Ir4Zn3Si in I4/mmm / HSE06 / volume: 13.3 Å³ per atom